First-principles data

SnGe₈Si₃ in Pm, neutral Ge monovacancy (VGe) (site 5 of 8), 24-atom cell, from the pure elements; r²SCAN (remark: doubtful: a label or description may not fit the structure that was computed); energy of formation: 1.7 eV
Hf₂Se₃Te in C2/m, neutral Se monovacancy (VSe) (site 2 of 3), 24-atom cell, from the pure elements; HSE06+D3(BJ) (remark: doubtful: it includes the strain energy of another functional's geometry); energy of formation: 4.7 eV
FrLiMgTe₂ in I4̄m2, neutral Mg monovacancy (VMg), 25-atom cell, from the pure elements; HSE (remark: doubtful: it includes the strain energy of another functional's geometry); energy of formation: 4.4 eV
Li2CdGe in Fm-3m, neutral Cd vacancy, 32-atom cell, from the pure elements; GGA-PBEsol (remark: doubtful); energy of formation: 0.5 eV
MgPt₃ in I4/mmm, neutral Pt-on-Mg antisite defect (PtMg), 32-atom cell, Mg-rich; revTPSS (remark: doubtful: it includes the strain energy of another functional's geometry); energy of formation: 2.6 eV
Pt7Ni5 in P2/m, neutral Pt vacancy (next to 7 Ni and 5 Pt), 24-atom cell, Pt-rich; MACE-MPA-0 (machine-learned potential); energy of formation: 1.5 eV
Mo₃Ag in Cmmm, neutral Ag-on-Mo antisite defect (AgMo) (8-fold site), 36-atom cell, Mo-rich; SOGGA (remark: doubtful: it includes the strain energy of another functional's geometry); energy of formation: 1.1 eV
Co3NiGe8 in C2, neutral Ge interstitial, 36-atom cell, from the pure elements; MACE-MPA-0 (machine-learned potential); energy of formation: 2.3 eV
CrCo₂Ga in P4/mmm, neutral Cr monovacancy (VCr), 32-atom cell, from the pure elements; MACE-MPA-0 (machine-learned potential); energy of formation: 1.9 eV
TiWRu₃Co₃ in P4mm, neutral Ti monovacancy (VTi), 32-atom cell, from the pure elements; optPBE-vdW (remark: doubtful: it includes the strain energy of another functional's geometry); energy of formation: 3.6 eV
AgInBi in F-43m, neutral Bi vacancy, 24-atom cell, from the pure elements; PET-OMat-S (machine-learned potential); energy of formation: 0.4 eV
Ti₄BTe₂ in I4/m, neutral Te monovacancy (VTe), 28-atom cell, from the pure elements; HSE (remark: doubtful: it includes the strain energy of another functional's geometry); energy of formation: 3.4 eV
K₂Ca₂SbBi in P4mm, neutral K monovacancy (VK) (next to 1 Sb), 24-atom cell, from the pure elements; HSE (remark: doubtful: it includes the strain energy of another functional's geometry); energy of formation: 2.4 eV
Pb₄SnS₅ in C2/m, neutral Pb monovacancy (VPb) (site 1 of 2), 30-atom cell, from the pure elements; optB88-vdW (remark: doubtful: it includes the strain energy of another functional's geometry); energy of formation: 2.3 eV
CdZnSeTe in I2₁2₁2₁, neutral Te interstitial (Teᵢ), 32-atom cell, from the pure elements; GGA-PBEsol; energy of formation: 1.9 eV
Cd₈Se₇Te in Pm, neutral Se-on-Cd antisite defect (SeCd) (site 5 of 6), 32-atom cell, from the pure elements; GGA-PBEsol; energy of formation: 2.6 eV
Zr₇TaC₄N₄ in Pm, neutral O at an interstitial site (Oᵢ), 32-atom cell, from the pure elements; MACE-MPA-0 (machine-learned potential); energy of formation: 0.1 eV
Ti₂AlN in R3m, neutral Al interstitial (Alᵢ), 28-atom cell, from the pure elements; LDA (remark: doubtful: it includes the strain energy of another functional's geometry); energy of formation: 1.0 eV
Zn₃Ga₂Se₆ in R3, neutral Ga monovacancy (VGa) (site 1 of 2), 44-atom cell, from the pure elements; MACE-MPA-0 (machine-learned potential); energy of formation: 3.6 eV
MgSn3Zn2O6 in Pmm2, neutral Mg interstitial, 24-atom cell, from the pure elements; PET-MAD-S 1.6+D3(BJ) (machine-learned potential); energy of formation: -0.1 eV
NaCaYF₆ in P3, neutral F monovacancy (VF) (next to 1 Ca, 8 F, 1 Na and 2 Y), 27-atom cell, from the pure elements; r²SCAN; energy of formation: 7.0 eV
covellite CuS in P63/mmc, neutral Cu vacancy (3-fold site), 36-atom cell, S-rich; WC (remark: doubtful: it includes the strain energy of another functional's geometry); energy of formation: 0.5 eV
In3GaN2As2 in Cmm2, neutral N vacancy, 32-atom cell, from the pure elements; GGA-PBEsol; energy of formation: 0.3 eV
Hf₂Ti₃Al₂C₃ in R3m, neutral Ti monovacancy (VTi) (site 1 of 3), 40-atom cell, from the pure elements; GGA-PBEsol; energy of formation: 6.1 eV
Y₂SiMoO₈ in C2, neutral Y monovacancy (VY) (site 1 of 2), 24-atom cell, from the pure elements; r²SCAN; energy of formation: 14.4 eV
LaYAl2 in Fm-3m, neutral Y-on-La antisite, 32-atom cell, from the pure elements; r²SCAN; energy of formation: 0.0 eV
HfNbRh₆ in P4/mmm, neutral Nb-on-Rh antisite defect (NbRh) (site 2 of 2), 32-atom cell, from the pure elements; r²SCAN; energy of formation: 0.8 eV
Zr₂PtGe₂ in P4/mbm, neutral Pt monovacancy (VPt), 30-atom cell, from the pure elements; r²SCAN; energy of formation: 2.5 eV
CaIn₆Ga in P4/mmm, neutral In monovacancy (VIn) (site 2 of 2), 32-atom cell, from the pure elements; HSE (remark: doubtful: it includes the strain energy of another functional's geometry); energy of formation: 0.7 eV
LaRhNiSnAs in P4/nmm, neutral As-on-Rh antisite defect (AsRh), 30-atom cell, from the pure elements; PET-MAD-S 1.6 (machine-learned potential); energy of formation: 0.9 eV
PdPtGe in P31m, neutral Pt-on-Ge antisite (next to 3 Pd and 6 Pt), 27-atom cell, from the pure elements; PET-OMAD-S (machine-learned potential); energy of formation: 2.6 eV
Sc₂Ni₁₂P₇ in P6̄, neutral Sc monovacancy (VSc) (18-fold site), 42-atom cell, from the pure elements; SevenNet-0 (machine-learned potential); energy of formation: 3.3 eV